Calculated properties

crystal, space group, system, method, theoretical minimum vertical band gap [eV], experiment
wurtzite GaN, P6₃mc, "-2.25% equibiaxial strain in (0001), other strain components zero", PBEsol+D3, 2.010, "unstrained GaN (hexagonal, P63mc): band gap = 3.45 eV"